With rev-vdW-DF2, we obtain for AlH2(acac)* → AlH2* + acac* on Ir(111) (acac: acetylacetonate) (remark: the barrier may be far too high, as the path may not begin at the reactant's lowest pose) a transition-state Al–O bond length for the bond being broken of 2.28 Å, a ν‡ (magnitude of the imaginary frequency, fixed slab) of 147 1/cm, a net atomic Bader charges summed over the adsorbate in the transition state of 0.49 e and a ZPE difference between transition state and initial state of -0.09 eV.
Calculations on the reaction Al(hfac)* → Al* + hfac* on Al/Cu-terminated η2-CuAl(001) (axes b < c < a) (hfac: hexafluoroacetylacetonate) with rev-vdW-DF2 (remark: the barrier may be too low, as DFT didn't follow the whole path) yield a transition-state Al–O bond length for the bond being broken of 3.64 Å, a ν‡ (magnitude of the imaginary frequency, fixed slab) of 41 1/cm, a net atomic Bader charges summed over the adsorbate in the transition state of -1.68 e and a ZPE difference between transition state and initial state of -0.04 eV.